Simulation summary

At the r2SCAN level, Ga3Al3As5Sb (space group Cm) shows an average volume per atom of 23.8 Å^3/atom.
At the rev-vdW-DF2 level, PdAs₆H₁₂O₄ (space group No. 12) (remark: doubtful) shows an electron band mass of 1.80 mₑ.
According to MACE-MPA-0+D3(BJ) (machine-learned potential), Cd₃Mg₃SSe₅ (space group No. 156) has an E_form of -0.93 eV/atom.
At the PBEsol level, Li2Cr3TeO8 (space group R-3m) (+2.25% biaxial strain in the (10-10) plane, other dimensions held) shows a nearest-neighbor distance averaged over all atoms of 2.004 angstrom, a distance from oxygen to the closest atom in its first coordination shell of 1.983 angstrom and a largest O–ligand distance in the first coordination shell of 2.243 angstrom.
According to PBEsol, Ta₃IrSi₄ (space group No. 6) has a density of states N(E) averaged over approximately E_F ± 0.2 eV of 0.367 states/eV per atom.
According to PBE, HfTi₂C₃ (space group No. 12) (uniaxial strain ε = -2% along [100]) has a largest Ti–ligand distance in the first coordination shell of 2.247 angstrom and a mean strain normal to the load axis of 0.469 %.
According to PBE, Pb2Nb2O7 (space group Fd-3m) has an electron band mass of 0.92 mₑ.
According to HSE06@PBE, InGaO₃ (space group No. 140) (under 2.5 GPa) has a calculated electronic band gap of 1.86 eV. In the lab, InGaO3 (β-Ga2O3 type, C2/m) at ambient pressure shows a band gap of 3.3 eV (approximate).
According to vdW-DF-cx, ordered Ge₀.₁Si₀.₉ (space group No. 119) (remark: doubtful: it includes the strain energy of another functional's geometry) has an E_form of 0.01 eV/atom.
According to LDA, ordered CdS₀.₅Te₀.₅ (space group No. 156) (remark: without LO-TO splitting) has a highest optical phonon frequency at Γ of 266 cm⁻¹.
According to PW91, TiTaC₂ (space group No. 123) has an E_form of -0.85 eV/atom.
According to PBEsol, WC-type VC (+2% equibiaxial strain in (0001), other strain components zero) (remark: without LO-TO splitting) has a highest optical phonon frequency at Γ of 497 cm⁻¹.